DFT results

Task: estimate the PBE result for monoclinic InGa<sub>2</sub>Al<sub>3</sub>N<sub>6</sub> (indium gallium aluminum nitride) in Cm (P = 4 GPa).
Answer: cell parameter a 11.78 Å, lattice constant b 3.200 Å, c-axis length 7.639 Å, density 5.011 g/cc, mean nearest-neighbor separation 1.919 Å and minimum distance from N to its nearest neighbors 1.868 Å